Calculated properties

GFN1-xTB (tight binding) predicts that B3N2As (I-4m2) (+2.25% uniaxial strain along [110], other dimensions held) has a strain energy per atom of 6.247 meV/atom and a uniaxial stress σ (positive in tension) of 10.66 GPa.
MACE-MPA-0 (machine-learned potential) gives ordered Sc0.5Ga0.5N (R-3m) (ε = +2.4% along [11-20], all other strain components zero) a strain energy per atom of 6.769 meV/atom and a uniaxial stress σ (positive in tension) of 8.323 GPa.
EAM (force field) predicts that hcp Zr ([11-20], [0001] shear strain component = +1.5%) has a strain energy per atom of 0.791 meV/atom and a shearing stress of 0.720 GPa.
DFT (PBEsol) gives BaAg2SnS4 (I222) (uniaxially strained by -3.6% along [010]) a strain energy per atom of 3.110 meV/atom and a uniaxial stress σ (positive in tension) of -1.157 GPa.
rigid-ion Morse (force field) gives ZnAl2O4 spinel (Fd-3m) (uniaxially strained by -1.5% along [110]) a strain energy per atom of 1.644 meV/atom and a uniaxial stress σ (positive in tension) of -3.799 GPa.
vdW-DF3-opt1 predicts that AlSiCN (P3m1) ((11-20)-plane biaxial strain: +3%, cell clamped out of plane) has a strain energy per atom of 28.38 meV/atom and a mean biaxial stress (tension positive) of 13.83 GPa.
optB88-vdW predicts that TaNiGa (F-43m) ((001) in-plane biaxial strain of +1%) has a strain energy per atom of 2.775 meV/atom and a mean biaxial stress (tension positive) of 2.841 GPa.
SOGGA gives ordered MgSnP1.5As0.5 (C2) ((001) in-plane biaxial strain of +2.25%) a strain energy per atom of 6.781 meV/atom and a mean biaxial stress (tension positive) of 1.908 GPa.
MACE-MPA-0 (machine-learned potential) predicts that CaSnO3 (R-3) (-3% uniaxial strain along [11-20]) has a strain energy per atom of 6.051 meV/atom and a uniaxial stress σ (positive in tension) of -4.508 GPa.
r2SCAN meta-GGA predicts that Sc3InN4 (I4/mmm) (+2% uniaxial strain along [001]) has a strain energy per atom of 3.819 meV/atom and a uniaxial stress σ (positive in tension) of 5.282 GPa.
DFT (PBEsol) predicts that CdSiBi2 (I-42d) (ε = +2% along [100], all other strain components zero) has a strain energy per atom of 2.360 meV/atom and a uniaxial stress σ (positive in tension) of 1.133 GPa.
MEAM (force field) predicts that Si7C (Pmm2) (uniaxially strained by -2.4% along [100]) has a strain energy per atom of 5.184 meV/atom and a uniaxial stress σ (positive in tension) of -3.889 GPa.